Simulation summary

Q: What does G0W0+BSE give for cubic KCdF3 (at the lattice parameters of RbCdF3)?
A: The median ħω of optical transitions is 13.19 eV.

Q: What does DFT (PBEsol) give for beta-AgAlO2?
A: The median ħω of optical transitions is 7.203 eV.

Task: estimate the Hartree-Fock result for PbHg2Zn3Se6 [Pmm2].
Answer: median ħω of optical transitions 11.09 eV

Q: What does GAM give for ZnPbHg6Se8 [Pm]?
A: The median ħω of optical transitions is 3.154 eV.

Task: estimate the mTASK result for Tl6WO12 [R-3] (applied [11-20]–[0001] shear of +6.75%).
Answer: median ħω of optical transitions 5.333 eV

Q: What does DFT (PBEsol) give for KTaN2 [Fd-3m]?
A: The median ħω of optical transitions is 4.181 eV.

Task: estimate the HSE06+BSE result for AgCN [P6mm].
Answer: median ħω of optical transitions 5.563 eV

Task: estimate the DFT (PBEsol) result for Ca2AuO2I [R-3m] ((10-10)-plane biaxial strain: +0.75%).
Answer: median ħω of optical transitions 6.270 eV, strain-induced change in total energy 0.623 meV per atom and average in-plane stress (tensile positive) 0.746 GPa

Q: What does DFT (PBEsol) give for BaCdO2 [P4/nmm] (at the lattice parameters of BaZnO2)?
A: The median ħω of optical transitions is 7.647 eV.

Q: What does rev-vdW-DF2 give for Lu2Ge2O5 [P-3m1] (at the lattice parameters of Sc2Ge2O5)?
A: The median ħω of optical transitions is 4.954 eV.

Q: What does r2SCAN meta-GGA give for lonsdaleite Si?
A: The median ħω of optical transitions is 4.199 eV and the relative total energy (P43212 phase taken as zero) is -194.8 meV per atom.

Task: estimate the r2SCAN meta-GGA result for Mg3Al2P4 [C2/c].
Answer: median ħω of optical transitions 4.893 eV